{"formula": "Ca₂Cl₂CuO₂", "sg": "#139", "case": "+2.4% biaxial strain in the (001) plane, other dimensions held", "xc": "PBEsol", "electronic DOS in a window of about ±0.2 eV centered on the Fermi energy [states/eV per atom]": 0.143, "energy relative to the unstrained structure [meV atom⁻¹]": 12.69, "mean in-plane stress (negative in compression) [GPa]": 5.342}
{"formula": "CrFeCuIn", "sg": "P4mm", "case": "at 8 GPa", "xc": "PBE", "remark": "not the ground state", "electronic DOS in a window of about ±0.2 eV centered on the Fermi energy [states/eV per atom]": 0.890, "average band velocity magnitude at E_F [10⁵ m/s]": 1.954, "spin polarization near the Fermi level [%]": -3.33, "largest atomic spin magnetic moment [μB]": 2.355}
{"formula": "S₂Se₂SnV", "sg": "#156", "case": "-1.6% biaxial strain in the (0001) plane", "xc": "r2SCAN+rVV10", "electronic DOS in a window of about ±0.2 eV centered on the Fermi energy [states/eV per atom]": 0.326, "spin polarization near the Fermi level [%]": 72.80, "largest atomic spin magnetic moment [μB]": 1.357}
{"formula": "AuPd₂", "sg": "#63", "case": "at 4 GPa", "xc": "PBE", "electronic DOS in a window of about ±0.2 eV centered on the Fermi energy [states/eV per atom]": 1.205}
{"formula": "Ru2RhPt", "sg": "P2/m", "case": "at 5 GPa", "xc": "PBE", "electronic DOS in a window of about ±0.2 eV centered on the Fermi energy [states/eV per atom]": 1.164, "average band velocity magnitude at E_F [10⁵ m/s]": 4.656}
{"formula": "CoNb", "sg": "#221", "xc": "PBE", "electronic DOS in a window of about ±0.2 eV centered on the Fermi energy [states/eV per atom]": 0.663, "average band velocity magnitude at E_F [10⁵ m/s]": 3.967, "spin polarization near the Fermi level [%]": 28.08, "largest atomic spin magnetic moment [μB]": 1.474}
{"formula": "AlCMo₄P₂", "sg": "#164", "xc": "PBEsol", "electronic DOS in a window of about ±0.2 eV centered on the Fermi energy [states/eV per atom]": 0.792}
{"formula": "MoN₂Nb", "sg": "#164", "case": "+3% biaxial strain in the (11-20) plane", "xc": "LDA", "electronic DOS in a window of about ±0.2 eV centered on the Fermi energy [states/eV per atom]": 0.426}
{"formula": "AsF₂GeK", "sg": "#187", "case": "at 1.5 GPa", "xc": "revPBE", "electronic DOS in a window of about ±0.2 eV centered on the Fermi energy [states/eV per atom]": 0.537}
{"formula": "Co₃Ge₂SiTi₃", "sg": "#189", "case": "-4.5% biaxial strain in the (0001) plane", "xc": "LDA", "electronic DOS in a window of about ±0.2 eV centered on the Fermi energy [states/eV per atom]": 0.586, "largest atomic spin magnetic moment [μB]": 0.000}
{"formula": "CrMoN₂", "sg": "#164", "xc": "PBEsol", "remark": "doubtful", "electronic DOS in a window of about ±0.2 eV centered on the Fermi energy [states/eV per atom]": 0.682, "average band velocity magnitude at E_F [10⁵ m/s]": 4.368}
{"formula": "O₄VW", "sg": "#119", "xc": "rev-vdW-DF2", "electronic DOS in a window of about ±0.2 eV centered on the Fermi energy [states/eV per atom]": 0.360}
{"formula": "Co₂NiSi₆", "sg": "#139", "xc": "LAK", "electronic DOS in a window of about ±0.2 eV centered on the Fermi energy [states/eV per atom]": 0.227}
{"formula": "Pt3Cu", "sg": "Cmmm", "case": "on the lattice of Pt3Pd", "xc": "LDA", "electronic DOS in a window of about ±0.2 eV centered on the Fermi energy [states/eV per atom]": 0.884}
{"formula": "Au₄SbSn", "sg": "#146", "case": "at 8 GPa", "xc": "LAK", "electronic DOS in a window of about ±0.2 eV centered on the Fermi energy [states/eV per atom]": 0.332}
{"formula": "stumpflite (PtSb)", "case": "+2% biaxial strain in the (0001) plane, other dimensions held", "xc": "r²SCAN", "electronic DOS in a window of about ±0.2 eV centered on the Fermi energy [states/eV per atom]": 0.451, "average band velocity magnitude at E_F [10⁵ m/s]": 7.861, "energy relative to the unstrained structure [meV atom⁻¹]": 15.00, "mean in-plane stress (negative in compression) [GPa]": 5.326}
{"formula": "Mg2ScPO2", "sg": "I4/mmm", "case": "at 16 GPa", "xc": "PBEsol", "electronic DOS in a window of about ±0.2 eV centered on the Fermi energy [states/eV per atom]": 0.019}
{"formula": "MoTaW₂", "sg": "#216", "xc": "r²SCAN", "electronic DOS in a window of about ±0.2 eV centered on the Fermi energy [states/eV per atom]": 0.411, "average band velocity magnitude at E_F [10⁵ m/s]": 7.583}
{"formula": "TlZr₃", "sg": "#223", "xc": "PBEsol", "electronic DOS in a window of about ±0.2 eV centered on the Fermi energy [states/eV per atom]": 0.960, "polycrystalline shear modulus in the Voigt-Reuss-Hill approximation [GPa]": 56.57, "Hill Young's modulus E_H [GPa]": 144.6, "C11 [GPa]": 212.8, "C12 [GPa]": 56.63, "C44 [GPa]": 45.49}
{"formula": "Cu₃In₂Ni₃", "sg": "#160", "case": "at 3 GPa", "xc": "r²SCAN", "electronic DOS in a window of about ±0.2 eV centered on the Fermi energy [states/eV per atom]": 0.507}
{"formula": "CNNbTa", "sg": "#156", "case": "at 5 GPa", "xc": "PBEsol", "electronic DOS in a window of about ±0.2 eV centered on the Fermi energy [states/eV per atom]": 0.390, "average band velocity magnitude at E_F [10⁵ m/s]": 4.694}
{"formula": "NiPdPt₂Si₄", "sg": "#6", "case": "+0.75% biaxial strain in the (001) plane", "xc": "PBEsol", "electronic DOS in a window of about ±0.2 eV centered on the Fermi energy [states/eV per atom]": 0.254, "energy relative to the unstrained structure [meV atom⁻¹]": 1.260, "mean in-plane stress (negative in compression) [GPa]": 2.028}
{"formula": "MgZnTe2", "sg": "R-3m", "xc": "vdW-DF-C09", "electronic DOS in a window of about ±0.2 eV centered on the Fermi energy [states/eV per atom]": 0.231, "average band velocity magnitude at E_F [10⁵ m/s]": 4.298}
{"formula": "1T-TiSe2", "sg": "P-3m1", "case": "-1% biaxial strain in the (0001) plane", "xc": "LDA", "electronic DOS in a window of about ±0.2 eV centered on the Fermi energy [states/eV per atom]": 0.331, "average band velocity magnitude at E_F [10⁵ m/s]": 4.464}
{"formula": "ScSe₂Te₂V", "sg": "#187", "xc": "LDA", "electronic DOS in a window of about ±0.2 eV centered on the Fermi energy [states/eV per atom]": 0.675, "spin polarization near the Fermi level [%]": -3.24, "largest atomic spin magnetic moment [μB]": 1.297}
{"formula": "SiTi", "sg": "#65", "case": "+2% biaxial strain in the (001) plane, other dimensions held", "xc": "WC", "electronic DOS in a window of about ±0.2 eV centered on the Fermi energy [states/eV per atom]": 0.602}
{"formula": "ScNbSe2Te2", "sg": "P-6m2", "xc": "PBE+D3(BJ)", "electronic DOS in a window of about ±0.2 eV centered on the Fermi energy [states/eV per atom]": 0.965}
{"formula": "CaGaN", "sg": "#129", "case": "+1.6% biaxial strain in the (001) plane, other dimensions held", "xc": "LDA", "electronic DOS in a window of about ±0.2 eV centered on the Fermi energy [states/eV per atom]": 0.142, "energy relative to the unstrained structure [meV atom⁻¹]": 4.709, "mean in-plane stress (negative in compression) [GPa]": 3.005}
{"formula": "δ-NTi", "case": "at 10 GPa", "xc": "LDA", "electronic DOS in a window of about ±0.2 eV centered on the Fermi energy [states/eV per atom]": 0.380, "average band velocity magnitude at E_F [10⁵ m/s]": 7.615}
{"formula": "zinc-blende CTa", "xc": "LDA", "electronic DOS in a window of about ±0.2 eV centered on the Fermi energy [states/eV per atom]": 0.368, "average band velocity magnitude at E_F [10⁵ m/s]": 6.844}
{"formula": "Fe₂MnNi₃", "sg": "#123", "case": "-1.6% biaxial strain in the (001) plane", "xc": "LDA", "electronic DOS in a window of about ±0.2 eV centered on the Fermi energy [states/eV per atom]": 1.139, "spin polarization near the Fermi level [%]": -9.49, "largest atomic spin magnetic moment [μB]": 2.060, "energy relative to the unstrained structure [meV atom⁻¹]": 6.458, "mean in-plane stress (negative in compression) [GPa]": -6.823}
{"formula": "CN₃Nb₂Sc₂", "sg": "#166", "case": "-3% biaxial strain in the (0001) plane, other dimensions held", "xc": "PBEsol", "electronic DOS in a window of about ±0.2 eV centered on the Fermi energy [states/eV per atom]": 0.348, "energy relative to the unstrained structure [meV atom⁻¹]": 40.25, "mean in-plane stress (negative in compression) [GPa]": -20.16}